Within r2SCAN fit to orders, Monte Carlo, CrSBr (chromium sulfide bromide) [P4₂/mmc, No. 131] (transition: Curie) is found to have a T_C (energy-mapping method) of 82 K. Experimentally, CrSBr (Pmmn) has a Curie temperature of 145.8 K (exfoliated monolayer, second harmonic generation).
Cr1 P1 S1 [Pmn2₁, No. 31] (transition: Curie) was studied in r2SCAN+rVV10 fit to orders, Monte Carlo, where its T_C (energy-mapping method) equals 305 K.
thallium nickel manganese oxide (Tl₂NiMnO₆) [R3, No. 146] (transition: Curie) was studied in r2SCAN+U fit to orders, Monte Carlo, where its T_C (energy-mapping method) equals 145 K.
nickel manganese indium oxide (NiMnIn₂O₆) [P2₁/c, No. 14] (transition: Curie) was studied in r2SCAN+U fit to orders, Monte Carlo, where its T_C (energy-mapping method) equals 87 K.